## (112) MnPd6Tl surface (space group I4mm)
r2SCAN results
γ_surf: 1.43 J m-2